| Compound | Symmetry | Theory | Mean distance between the sodium site and the 18 closest atoms [angstrom] |
|---|---|---|---|
| Na2H2S | C2/c | r²SCAN | 3.028 |